Computed values

Task: estimate the r2SCAN+rVV10 result for Li2InGa2Ge2As (P3m1).
Answer: crystallographic density Dx 5.06 g cm⁻³ and cohesive energy 3.22 eV per atom

Task: estimate the r2SCAN0 result for the rubidium rhenium oxide Rb4Re2O9 (P1).
Answer: computed direct gap Eg^dir 5.06 eV, crystallographic density Dx 4.74 g cm⁻³ and energy relative to competing phases 28 meV/atom

Q: What does r2SCAN+rVV10 give for delta-GeS2 (I41/acd)?
A: The crystallographic density Dx is 3.16 g cm⁻³, the energy relative to competing phases is -115 meV/atom and the cohesive energy is 3.80 eV per atom.
Experimentally, GeS2 (phase not stated) has a density of 2.94 g/cm³ (287 K) and a cohesive energy of 3.63 eV per atom (heats of formation).

Task: estimate the HSE06 result for KMnCrO4F (Pna21).
Answer: computed direct gap Eg^dir 1.86 eV

Task: estimate the r2SCAN+U result for Sr2CoTeO6 (P21/c).
Answer: incompressibility 139 GPa

Q: What does r²SCAN give for Zn4GeO6 (P3)?
A: The heat of formation is -1.66 eV per atom.

Q: What does r²SCAN give for the Pd-Pt-Zn compound PdPtZn2 (P4/mmm)?
A: The crystallographic density Dx is 12.80 g cm⁻³, the energy relative to competing phases is 9 meV/atom, the cohesive energy is 3.80 eV per atom and the density of states at the Fermi level is 0.19 per eV per atom.

Q: What does r²SCAN give for the scandium magnesium boride Sc4MgB6 (Cmmm) (spin-orbit: if heavy)?
A: The r2SCAN resistivity of a square wire of width 8 nm at 300 K, including any spin-orbit correction is 23.7 μΩ-cm.

Task: estimate the r2SCAN+rVV10 result for AlGe8Sb (R3m).
Answer: atomic volume 23.9 Å³/atom

Task: estimate the r2SCAN+rVV10 result for AlP (P63mc).
Answer: atomic volume 20.4 Å³/atom

Q: What does r²SCAN give for BiGeAsO6 (P312)?
A: The ⟨ħω_LO⟩ is 59 meV, the clamped-ion dielectric constant ε∞ for polaron modeling is 4.67 and the ε_static (polaron model input) is 25.7.

Task: estimate the r²SCAN result for ZnGa2GeN4 (Pmn21).
Answer: optical dielectric constant calculated with r2SCAN 5.46

Task: estimate the MPB, on r2SCAN with the gap of HSE06 result for GaAl(BO3)2 (R-3).
Answer: minimum wavelength for anomalous GVD in a waveguide 499 nm

Q: What does r2SCAN+rVV10 give for the molybdenum oxide MoO2 (R3m)?
A: The magnetic moment is 0.00 μB per atom.

Task: estimate the r2SCAN+U result for the sodium cerium nickel oxide Na2CeNiO4 (P4122).
Answer: atomic volume 12.4 Å³/atom

Q: What does r2SCAN+rVV10 give for Sc3GeSe2 (Immm)?
A: The magnetic moment is 0.00 μB per atom.

Q: What does r²SCAN give for Si11As7 (P2/m) (temperature: 300)?
A: The largest eigenvalue of κ_lat (r2SCAN, phonon BTE, T = 300 K) is 50.11 W/(m·K), the average lattice thermal conductivity κL at 300 K without isotope scattering (Boltzmann transport equation, r2SCAN) is 24.45 W/(m·K), the relative weight of four-phonon processes in the scattering of heat-conducting phonons at 300 K (r2SCAN Boltzmann transport) is 8.0 %, the r2SCAN BTE mean free path Λ50 at 50% thermal conductivity accumulation at 300 K is 221.5 nm, the r2SCAN phonon thermal conductivity in the a direction at 300 K from Boltzmann transport theory is 13.49 W/(m·K) and the component of the lattice thermal conductivity tensor along b at 300 K (DFT-r2SCAN, BTE) is 50.11 W/(m·K).

Q: What does Boltzmann equation in PET-MAD, on a structure that the potential relaxed and DFT didn't give for the Cs-Al-Bi compound Cs3AlBi2 (C2/m) (temperature: 300)?
A: The mode-averaged relative phonon linewidth ⟨Γ/ω⟩ (MLFF + BTE, 300 K) is 8.07 %.

Q: What does Boltzmann equation in r2SCAN, with Tl's mass set to 39 give for TlPb6BiNiSi6O21 (R3c) (temperature: 300, mass of: Tl, mass: 39.0) (remark: without scattering by spins)?
A: The average lattice thermal conductivity at 300 K (BTE, r2SCAN) with the atomic mass of one element changed is 0.70 W/(m·K), the maximum directional κL at 300 K from the r2SCAN phonon Boltzmann transport equation with one element's mass modified is 0.91 W/(m·K), the lattice thermal conductivity along the least conductive direction at 300 K (BTE, r2SCAN, one element's atomic mass modified) is 0.60 W/(m·K), the r2SCAN-BTE phonon thermal conductivity anisotropy factor (highest/lowest direction) at 300 K after changing the atomic mass of one element is 1.51, the mean phonon thermal conductivity of the isotopically pure crystal at 300 K from the Boltzmann transport equation in r2SCAN, with the mass of one element altered is 0.71 W/(m·K) and the κph,a (300 K, r2SCAN BTE, modified mass for one atomic species) is 0.60 W/(m·K).

Q: What does r2SCAN+rVV10 give for the lutetium zinc gold telluride LuZn2AuTe4 (R3m)?
A: The magnetic moment is 0.00 μB per atom.

Q: What does Boltzmann equation in the hybrid HSE06 give for Mg2GaAsN4 (I-4) (temperature: 300)?
A: The mean phonon thermal conductivity at 300 K from Boltzmann transport with the HSE06 hybrid functional is 56.46 W/(m·K), the HSE06 lattice thermal conductivity along the least conductive direction at 300 K is 54.7 W/(m·K), the max-to-min anisotropy ratio of the phonon thermal conductivity at 300 K from HSE06 BTE calculations is 1.10, the avg. phonon linewidth/frequency (300 K, BTE, HSE06) is 0.43 % and the off-diagonal fraction κOD/κL at 300 K from phonon Boltzmann transport at the HSE06 level is 0.20 %.

Q: What does r²SCAN give for the Li-Pr-Zn-Al compound LiPrZn2Al2 (Cmmm)?
A: The crystallographic density Dx is 5.00 g cm⁻³, the energy relative to competing phases is 65 meV/atom and the density of states at the Fermi level is 0.30 per eV per atom.

Task: estimate the HSE06 result for MgBe5N4 (P63mc).
Answer: computed band gap 3.78 eV

Task: estimate the PBEsol result for Y9CdTaMo5O32 (P2).
Answer: heat of formation -2.89 eV per atom